Measurements on Ho2O3 (C2/m) find a refractive index of 2.03 (B-type, at 589 nm, only one index listed).
Task: estimate the r²SCAN shifted to the HSE06 gap result for Ho2O3 [C2/m].
Answer: principal refractive index at 589 nm (10° from a) 1.95, refractive index (589 nm, 20° from c) 1.99 and refractive index nb at 589 nm 2.00